DFT results

a-SiO2 (4.1 OH/nm²), reaction C5H9O2* + H2O → tBuCOOH + OH* at a full inhibitor layer of pivalic acid (bound by tBuCOOH + OH* → C5H9O2* + H2O; 2.8 per nm²), 1.45 nm² cell / r2SCAN+rVV10 (remark: this method missed its lab check on layers' densities and losses; a higher saddle may lie on the way; one patch of a glass that a learned potential made; the slab has a lower form) / activation barrier (from the adsorbed state): 0.78 eV / transition-state energy (relative to the separated reactants): 0.28 eV
a-Si4O5N2, one HCl molecule / transition-state theory on r2SCAN on r2SCAN+rVV10 geometries (remark: not checked against measurements; a learned potential made the glass; for the intact gas, which may also react with the glass; uncertain by an order of magnitude or more; a real film may be far more permeable; in some cells a lower path may be missing, or the top is approximate, as no saddle converged) / log10 of the permeability in mol/(m s Pa) (dilute gas, 25 °C, median over 5 cells): -68.6 / log10 of the permeability in mol/(m s Pa) (dilute gas, 200 °C, median over 5 cells): -49.1 / log10 of the permeability in mol/(m s Pa) (dilute gas, 400 °C, median over 5 cells): -39.2 / log10 of the permeability in mol/(m s Pa) (dilute gas, 900 °C, median over 5 cells): -29.1
clean (110) surface of tungsten, reaction [C4H9O3P]H* + MoO2Cl2 → [C4H9O3P]MoOCl2(OH)* at a full inhibitor layer of butylphosphonic acid (bound by BuPO3H2 → PC4H10O3* + ½ H2; 5.4 per nm²), less one molecule per cell,, 1.48 nm² cell, gas at 10 Pa / transition-state theory on optB88-vdW//r2SCAN+rVV10 (remark: not checked against measurements; from a constrained structure, not a true saddle; its electronic state is in doubt; the adsorbed precursor is ionized, so this holds only at about one per cell; the reference layer relaxed to a lower form; the top may be a constrained point on the way into the layer; with estimated vibrations) / Arrhenius activation energy of the reaction from the adsorbed state (400 °C): 0.57 eV / log10 of the rate constant of the reaction from the adsorbed state in s⁻¹ (400 °C): 7.9
Ir(111) with 1.0×10¹⁴ cm⁻² F adsorbed on the terrace, etch step *IrF4 + *F → IrF5(g) (the Ir is an adatom, and takes F from the terrace), 1.02 nm² cell / RPBE//r2SCAN+rVV10 (remark: not checked against measurements; a higher saddle may lie on the way; other bonds change too; the open-shell product is less sure) / overall barrier (largest rise from any state to a later one, desorption included): 2.04 eV
gas-phase dissociative ionization e⁻ + triaz → (CH3)2CHNNNC(CH3)2⁺ + H + 2 e⁻, parent molecule: the neutral radical of the 1,3-diisopropyltriazenido ligand / ωB97M-V//ωB97X-D3(BJ) (remark: not checked against measurements) / thermochemical threshold energy at 0 K: 9.29 eV
the reaction Ru(EtCp)2(g) + SiH3CH3(g) → RuSi(s) + 2 cyclo[C(CHCH3)CHCHCHCH](g) + 1/7 cyclo[C(CCH2)CHCHCHCH](g) + 25/7 H2(g) / r2SCAN+rVV10//rev-vdW-DF2 (remark: this method missed its lab check, putting depositions too far uphill) / electronic reaction energy: 2.70 eV / reaction free energy with each gas at 1 bar (200 °C): -0.30 eV / reaction free energy with each gas at 1 bar (300 °C): -0.81 eV / reaction free energy with each gas at 1 bar (400 °C): -1.33 eV
dication [Ni(CH4N2O)(H2O)5]²⁺ in water, octahedral, triplet, ligand bound by 1 carbonyl O; ligand, in any protonation state: urea / ωB97M-V/SMD//B3LYP-D4 with no outer waters / intrinsic atomic orbital charge on Ni: 1.41 e / intrinsic atomic orbital charge on the urea ligand: 0.10 e / mean intrinsic atomic orbital charge per water ligand: 0.10 e / intrinsic atomic orbital charge on the most positive H: 0.438 e / spin population on Ni: 1.78
InGaZnO4 (amorphous, low density, 5.53 g/cm³), O atom (bonded to 1 In, 1 Ga and 2 Zn; 3.31 Å from the defect) at an O vacancy holding two H (charge 0; as two H on metals; the missing O was bonded to 3 In and 1 Ga; nearest metals Ga at 1.9 Å, In at 2.3 Å, In at 2.4 Å, In at 2.8 Å and In at 3.6 Å) / LAK on r2SCAN geometries (remark: such values missed their lab check; a learned potential made the glass; includes a lasting rearrangement of the glass) / quadrupole coupling C_Q of ¹⁷O: 3.30 MHz